DFT results

α-cristobalite SiO2(101) with a surface Cl concentration of 4.9 × 10¹⁴ atoms/cm², etch step (*O)3SiCl + HCl(g) + H2O(g) → (*O)2SiCl2 + *OH + H2O(g) (HCl breaking the Si-O back bond, with H2O as the proton's relay), in-plane cell area of 1.63 nm²
functional: r2SCAN+rVV10
remark: so low a frequency is only rough
TS imaginary frequency (lower bound): 73 cm-1

Ge(111), with one H on each top Ge atom, etch step (*Ge)GeH2Cl → *GeCl + GeH2(g) (GeH2 leaving), 1.25 nm² cell
functional: r2SCAN+rVV10
remark: the saddle covers only part of the step; so low a frequency is only rough
TS imaginary frequency (lower bound): 51 cm-1